First-principles data

DFT-r2SCAN gives Nb substituting for Ti in TiV2Sn (P42/mmc) (12.5% Nb) (remark: doubtful: the cells may differ in a second way, such as a distortion that only some of them made, so their differences needn't come from the stated change) an electronic DOS in a window of about ±0.4 eV centered on the Fermi energy of 1.272 states/eV per atom. r²SCAN+SOC predicts that N substituting for C (site 5 of 7) in Hf2Ta2V3C7 (R3m) (14.3% N) has an electronic DOS in a window of about ±0.4 eV centered on the Fermi energy of 0.364 states/eV per atom. DFT-r2SCAN gives the niobium telluride Nb5Te (C2/m, no. 12) an electronic DOS in a window of about ±0.4 eV centered on the Fermi energy of 0.710 states/eV per atom. v2-sregTM predicts that Ti2Nb2CN3 (C2/m, no. 12) has an electronic DOS in a window of about ±0.4 eV centered on the Fermi energy of 0.347 states/eV per atom. DFT-HSE06 gives intermetallic Sc3PtGa5 (P-62m, no. 189) an electronic DOS in a window of about ±0.4 eV centered on the Fermi energy of 0.189 states/eV per atom. rMS-RPBEl gives an Ag_{Mg} center (next to 2 Al, 2 In and 8 Mg) in ordered Mg3In0.5Al0.5 (P4/mmm, no. 123) (8.33% Ag) an electronic DOS in a window of about ±0.4 eV centered on the Fermi energy of 0.420 states/eV per atom. DFT (LDA) predicts that Zr2PtPdCu2In2 (P-4m2) has an electronic DOS in a window of about ±0.4 eV centered on the Fermi energy of 0.418 states/eV per atom. DFT (LDA) predicts that intermetallic HfV8W3 (P3m1, no. 156) has an electronic DOS in a window of about ±0.4 eV centered on the Fermi energy of 0.775 states/eV per atom.